First-principles data

Calculations on SiH4 adsorbed on Si(100) (2×1) reconstructed surface with every dimer atom capped by one Cl (A = 1.18 nm², P = 10 Pa) with transition-state theory on HSE06-D3(BJ)//r²SCAN+rVV10 (remark: not checked against measurements) yield a log10 of the equilibrium fractional coverage by the intact molecule at 250 °C, ignoring reactions of -7.9.
With r²SCAN ΔSCF on HSE06 geometries, we obtain for a Si atom (bonded to 1 F at 1.64 Å and 3 Si at 2.32 to 2.37 Å; bonded to the added F; 1.0 Å into the Si from the interface) at a Si dangling bond (backed by three Si, a centre of the Pb family) with added F (charge 0; 0.9 Å into the Si from the interface) in a stack of Si4O5N2 layer on the (001) surface of silicon (remark: atoms' shifts narrowly missed their lab check; one small model of the interface; the frozen core made Si's shifts 12% too large in test molecules) a Si 2p core-level shift (CLS) referenced to the same atom in the defect-free cell of 1.09 eV.
With RPBE//rev-vdW-DF2, we obtain for H2 adsorbed on Mo(110) precovered with 6.2 Br per nm² (1.12 nm² cell) (remark: the same calculation in rev-vdW-DF2 missed its lab check on clean surfaces) an energy of adsorption (negative = exothermic) of -0.07 eV.
Calculations on a cluster of 4 W atoms on a WSe2 monolayer (without surface reaction) with rev-vdW-DF2 (remark: the same calculation in r2SCAN+rVV10 missed its lab check) yield an energy of the heaped or upright form less the flat-lying form of -0.85 eV.
With CCSD(T)//ωB97X-D3(BJ), we obtain for the gas-phase ion-pair formation e⁻ + TaH2Cl2 → TaHCl2⁺ + H⁻ + e⁻ (remark: not checked against measurements) a reaction threshold energy from thermochemistry at 0 K of 10.10 eV.
Calculations on an O atom (neighbours Ga at 1.83 Å (which has 3 O), Ga at 1.89 Å (5 O), Zn at 1.92 Å (4 O); 3.25 Å from the defect) at an O vacancy holding one H (charge 0; as H on metal; the missing O was bonded to 3 Ga; nearest metals Ga at 1.6 Å, Ga at 1.8 Å, Ga at 2.0 Å, Ga at 3.5 Å and Ga at 3.5 Å) in non-crystalline Ga-Zn oxide of metal composition Ga:Zn = 5:1 with r2SCAN meta-GGA (remark: not checked against measurements; a learned potential made the glass; the structure isn't a minimum in HSE06; this form is never the stable one in HSE06) yield an isotropic component of the ¹⁷O hyperfine tensor of -18.5 MHz, a principal ¹⁷O HFCC (smallest in magnitude) of -7.8 MHz, a ¹⁷O hyperfine tensor eigenvalue of second-largest magnitude of -8.1 MHz and a principal value of A(¹⁷O) with the largest magnitude of -39.5 MHz.
With ωB97M-V//ωB97X-D3(BJ), we obtain for gaseous TiCl2I (name: dichloroiodotitanium) (remark: unsure, as CCSD(T) disagrees) a first vertical ionization energy of 9.17 eV.
Calculations on aqueous Si(OH)2-Si on an edge of a ten-atom cage cut from silicon and capped with H, as on a (100) face (initial state, bond at the dash not yet attacked) with B3LYP-D4/C-PCM yield a d(Si–Si) for the bond to the leaving group of 2.355 Å.
With r²SCAN+rVV10, we obtain for bis(tert-butylimido)bis(dimethylamido)molybdenum adsorbed on a full inhibitor layer of butanethiol (bound by BuSH → C4H9S* + ½ H2; 5.6 per nm²), less one molecule per cell, on bare TiN(100) (1.78 nm² cell) (remark: its electronic state is in doubt; the reference layer relaxed to a lower form) an interatomic distance of the closest molecule–inhibitor hydrogen–hydrogen pair of 2.15 Å, a z(Mo, precursor) − z(top heavy atom, undisturbed layer) of 3.5 Å and a Bader charge of the adsorbate of 0.02 e.
Calculations on thermal atomic layer deposition of NiAl from sequential pulses of Ni(acac)2 and AlH(CH3)2 on the Al/Ni-terminated NiAl(110) surface (doses: 10 Pa for 2 s then 100 Pa for 10 s, with 5 s purges, acac: acetylacetonate) with a mean-field microkinetic model on optB88-vdW//rev-vdW-DF2 (worse than guessing on published processes) (remark: this model missed its lab check; the model has no sink for the precursor's carbon, so any that stays limits growth; saturation is unsure, as dense layers rebuild the surface; the cycles deposit an excess of the co-reactant's metal, with solid C favoured; the co-reactant alone keeps depositing its own metal) yield a net GPC (Al, 300 °C) of 8.7 atoms/nm² and a net GPC (Ni, 300 °C) of 0.013 atoms/nm².
With transition-state theory on rev-vdW-DF2//r²SCAN+rVV10, we obtain for methoxo(methyl)bis(methylcyclopentadienyl)hafnium adsorbed on a full inhibitor layer of 3-hexyne (bound by hexyne → C6H9* + ½ H2; 3.4 per nm²) on clean W(110) (A = 1.48 nm², P = 10 Pa) (remark: not checked against measurements; with estimated vibrations) a log10 of the equilibrium fractional coverage by the intact molecule at 250 °C, ignoring reactions of -9.7.
With RPA@PBEsol//r²SCAN+rVV10, we obtain for TiCl4-adsorbed hydroxylated anatase TiO2 (001) surface, 4.7 terminal OH groups/nm² (not dissociated, surface concentration 0.78E14 cm-2) (remark: not checked against measurements; the real surface's reconstruction is left out; a bond of the surface opens) an adsorption energy, defined as E(adsorbate/surface) − E(surface) − E(free adsorbate) of -1.57 eV.
Calculations on Cd_Ga-Si_Ga in GaN (gallium nitride) (spin magnetic moments of 1 and 0 μB in charge states +1 and 0, respectively) with DD-r²SCAN + one-dimensional multiphonon theory with HSE06 coupling (remark: from an extrapolated curve; such values missed their lab check badly, and real capture can be far faster) yield a direct nonradiative multiphonon hole capture cross section at T = 300 K, initial charge state 0 of 1.2e-15 cm².
With HSE06 on r²SCAN geometries, we obtain for an In atom (bonded to 4 O; to 5 O without the defect; 2.46 Å from the defect) at an O vacancy (charge +2; the missing O was bonded to 2 In and 1 Ga; nearest metals Ga at 2.1 Å, In at 2.5 Å, In at 2.5 Å, Ga at 2.6 Å and Ga at 3.3 Å) in a-InGaZnO4 (remark: such values missed their lab check, which had only other elements; a learned potential made the glass) a quadrupole coupling constant C_Q of ¹¹⁵In of -185 MHz.
Calculations on the reaction MoO2Cl2 → MoO2Cl* + Cl* at a full inhibitor layer of butylphosphonic acid (bound by BuPO3H2 + OH* → PC4H10O3* + H2O; 3.3 per nm²) on amorphous HfO2 with 6.7 OH per nm² (1.19 nm² cell) with HSE06-D3(BJ)//r²SCAN+rVV10 (remark: not checked against measurements; one patch of a glass that a learned potential made) yield a ΔE_rxn (separated reactants → adsorbed products) of -1.00 eV.
With ωB97M-V/SMD//B3LYP-D4, we obtain for the third transition state in the aqueous cleavage of the Si-Ge bond of Si(OSiH3)3-GeH3 (a cluster model of SiGe under its native oxide) by HF2⁻ (3 further explicit waters, etchant at 1 mol/L, associative path; at this point: 2 H transfers) a central Si atomic charge (IAO) of 1.99 e and an IAO charge q(Ge) of the leaving atom of -0.18 e.
Calculations on Cu-for-Ti substitution in amorphous TiSi (mean across local environments, one per site) with RPBE on r²SCAN geometries (remark: not checked against measurements; a learned potential made the glass; some hops differ from the host atom's; sites were chosen for an easy hop of the host's atom) yield a binding energy of the solute–V_Ti pair at neighbouring sites (positive = bound) of -0.08 eV.
With r²SCAN+rVV10, we obtain for the etch step (*O)SiF3 + CF4(g) → *OCF3 + SiF4(g) (CF4 breaking the last Si-O back bond; once the site has reacted with 2 HF) on α-cristobalite SiO2(101) slab terminated by 4.9 single Si–OH groups per nm² of surface (cell area 1.63 nm²) (remark: not checked against measurements) an initial-state adsorption energy Ead (negative for binding) of -0.25 eV, an overall reaction energy (isolated reactants to isolated products) of -0.06 eV, a final-state energy relative to the separated reactants (products still adsorbed) of -0.25 eV and a desorption energy E_des of the volatile product of 0.18 eV.
Calculations on an In atom (bonded to 5 O and 1 H; to 5 O without the defect; 1.92 Å from the defect) at interstitial H (charge -1; as H on metal; nearest metals In at 1.8 Å, In at 1.9 Å, Zn at 2.9 Å, In at 3.0 Å and Zn at 3.4 Å) in non-crystalline In-Zn oxide of metal composition In:Zn = 2:1 with LAK on r²SCAN geometries (remark: such values missed their lab check, which had only other elements; a learned potential made the glass; usually not the lowest form at this charge) yield a quadrupole coupling constant C_Q of ¹¹⁵In of 64 MHz.
Calculations on rutile-structured TiO2 with 1 lead substituted for titanium and 2 interstitially incorporated hydrogen per 8 formula units (T = 0 K, single domain, strain fixed at the zero-stress geometry, most favorable configuration found, SG Cm, ideal rutile cell axes, a ≤ b) with DFT (PBEsol) (remark: the same calculation in r2SCAN+rVV10 missed its lab check; undoped rutile TiO2 comes out much too soft) yield an effective dielectric constant along the b axis over a ±1 MV/cm field range of 43.7, a ΔPb at 1 MV/cm (stiffer polarity) of 3.69 μC/cm2, a Wst (1 MV/cm, E ∥ b, stiffer sense) of 1.81 J/cm³, an induced dipole moment per unit volume at 1 MV/cm along the dielectrically softer sense of b of 3.88 μC/cm2 and an energy stored per unit volume in a 1 MV/cm field along the softer of the ±b directions of 1.95 J/cm³.
Calculations on hexagonal wurtzite AlN containing lanthanum on 25% of cation sites, arranged as whole columns along [0001] (σ = 0, Al36La12N48 supercell, monodomain) with HSE06 hybrid DFT (remark: not checked against measurements) yield an elastic stiffness coefficient c11 (Voigt notation) of 248 GPa, an elastic stiffness coefficient c12 (Voigt notation) of 121 GPa, an elastic stiffness coefficient c13 (Voigt notation) of 80 GPa, an elastic stiffness coefficient c33 (Voigt notation) of 317 GPa and an elastic stiffness coefficient c44 (Voigt notation) of 74 GPa.
Calculations on the etch step (*Ge)2(*GeH)SiH + H(g) → (*Ge)2SiH2 + *GeH• (H• breaking the Si-Ge dimer bond, from the Si side) on Si0.5Ge0.5(100)-(2×1) surface, each dimer atom capped by one H (starting geometry around one Si atom: Si-H bond of 1.49 Å, Si-Ge bonds of 2.38, 2.39 and 2.44 Å, in a cell of 1.22 nm²) with HSE06-D3(BJ)//r²SCAN+rVV10 (remark: not checked against measurements; one random arrangement of the alloy) yield an energy of reaction, separated reactants to product of -1.38 eV.
With ωB97X-D3(BJ), we obtain for the gas-phase oxidative addition Ru(CO)3 + CH4 → RuH(CH3)(CO)3 a q(Ru) (Hirshfeld, reactant 1) of 0.20 e, a R_C–H (reacting bond in reactant 2) of 1.10 Å, a Mayer bond index for the C-H bond that reacts in the second reactant of 1.00 and a Hirshfeld partial charge on the C atom of the second reactant of -0.17 e.
Calculations on gaseous MoF4(NH2) (name: amidotetrafluoromolybdenum) with ωB97X-D3(BJ) yield a maximum Hirshfeld spin population on a single F atom of 0.08 and a Hirshfeld Nα − Nβ for the amido ligand of 0.03.